{"compound": "orthorhombic SrV3O7", "space_group": "Pnma", "system": "evaluated at temperature T = 600 K", "method": "r2SCAN+U", "phonon thermal conductivity in the a direction inside one 100 nm grain [W/m·K]": 1.0, "intragranular κ_lat along the b axis (grain size 100 nm) [W/m·K]": 2.3, "intragranular κ_lat along the c axis (grain size 100 nm) [W/m·K]": 1.9}
{"compound": "monoclinic CuCr3O8", "space_group": "C2/m", "system": "evaluated at temperature T = 600 K", "method": "r2SCAN+U", "phonon thermal conductivity in the a direction inside one 100 nm grain [W/m·K]": 1.9, "intragranular κ_lat along the b axis (grain size 100 nm) [W/m·K]": 2.4, "intragranular κ_lat along the c axis (grain size 100 nm) [W/m·K]": 1.2}
{"compound": "PrPS", "space_group": "Pnma", "system": "at 300 K", "method": "r²SCAN", "phonon thermal conductivity in the a direction inside one 100 nm grain [W/m·K]": 4.0, "intragranular κ_lat along the b axis (grain size 100 nm) [W/m·K]": 5.6, "intragranular κ_lat along the c axis (grain size 100 nm) [W/m·K]": 1.9}
{"compound": "α-aluminum orthoarsenate", "system": "evaluated at temperature T = 600 K", "method": "r²SCAN", "phonon thermal conductivity in the a direction inside one 100 nm grain [W/m·K]": 1.6, "intragranular κ_lat along the b axis (grain size 100 nm) [W/m·K]": 1.6, "intragranular κ_lat along the c axis (grain size 100 nm) [W/m·K]": 2.9}
{"compound": "orthorhombic BiAlO3", "space_group": "Pcca", "system": "evaluated at temperature T = 300 K", "method": "r²SCAN", "phonon thermal conductivity in the a direction inside one 100 nm grain [W/m·K]": 4.6, "intragranular κ_lat along the b axis (grain size 100 nm) [W/m·K]": 3.4, "intragranular κ_lat along the c axis (grain size 100 nm) [W/m·K]": 1.9}
{"compound": "rhombohedral Mn3TiS6", "space_group": "R3", "system": "evaluated at temperature T = 600 K", "method": "r²SCAN", "remark": "metallic, and in good metals electrons carry most of the heat; the lattice part leaves out scattering by electrons, so may be too high", "phonon thermal conductivity in the a direction inside one 100 nm grain [W/m·K]": 1.4, "intragranular κ_lat along the b axis (grain size 100 nm) [W/m·K]": 1.4, "intragranular κ_lat along the c axis (grain size 100 nm) [W/m·K]": 1.7}
{"compound": "Nd2O2Te", "space_group": "I4/mmm", "system": "at 300 K", "method": "r²SCAN", "phonon thermal conductivity in the a direction inside one 100 nm grain [W/m·K]": 7.0, "intragranular κ_lat along the b axis (grain size 100 nm) [W/m·K]": 7.0, "intragranular κ_lat along the c axis (grain size 100 nm) [W/m·K]": 2.0}
{"compound": "monoclinic BiInO4", "space_group": "P2/c", "system": "evaluated at temperature T = 300 K", "method": "r²SCAN", "phonon thermal conductivity in the a direction inside one 100 nm grain [W/m·K]": 7.0, "intragranular κ_lat along the b axis (grain size 100 nm) [W/m·K]": 5.4, "intragranular κ_lat along the c axis (grain size 100 nm) [W/m·K]": 7.8}